{"compound": "HfF₄ surface with (100) orientation", "system": "reaction Hf(hfac)3* + F* → Hf vacancy + HfF(hfac)3(g) at a top Hf atom (originally bonded to 6 F), 1.52 nm^2 surface supercell", "method": "RPBE//r2SCAN+rVV10", "remark": "not checked against measurements; a state may be metastable; crowded by its periodic images", "desorption energy of the etch product [eV]": -3.15}
{"compound": "Si(100)-(2×1), with one H on each dimer atom", "system": "reaction Si-H* + Hf(MeCp)2Me2 → Si-Me* + HfH(MeCp)2Me (Hf(MeCp)2Me2 = dimethylbis(methylcyclopentadienyl)hafnium), 1.18 nm² cell", "method": "HSE06-D3(BJ)//r2SCAN+rVV10", "remark": "not checked against measurements", "reaction energy (from the separated reactants to the adsorbed products) [eV]": -0.87, "reaction energy (from the separated reactants to the separated products) [eV]": -0.24, "desorption energy of the gaseous product [eV]": 0.63}
{"compound": "amorphous SiO2 with 4.1 OH per nm²", "system": "surface O atom (bonded to Si, and to Si of the adsorbate; 0.4 Å below the adsorbate-free surface's top heavy atom) beside the adsorbed product of the step O-H* + Si2Cl6 → O-Si(SiCl3)Cl2* + HCl (SiCl3 = trichlorosilyl), coverage 0.69 per nm²", "method": "HSE06 ΔSCF on r2SCAN+rVV10 geometries", "remark": "its lab check passed, but had no case like this; one small patch, and a learned potential made the glass; the surface is metastable, as it has a lower form; the product may have lower forms", "core-level O 1s binding energy (from the vacuum level of the adsorbate-free surface, calibrated to one measured line) [eV]": 538.26, "core-level O 1s binding-energy shift (relative to the substrate's own line) [eV]": 0.09}
{"compound": "the reaction NH2* + NH* → NH3* + N* on Mo/N-terminated β-Mo2N(001)", "method": "harmonic transition-state theory on r2SCAN+rVV10//rev-vdW-DF2", "remark": "the same calculation in rev-vdW-DF2 missed its lab check on barriers", "log10 of the forward rate constant in s⁻¹ (200 °C, per site at unit coverages)": 3.5, "log10 of the forward rate constant in s⁻¹ (300 °C, per site at unit coverages)": 5.2, "log10 of the forward rate constant in s⁻¹ (400 °C, per site at unit coverages)": 6.4}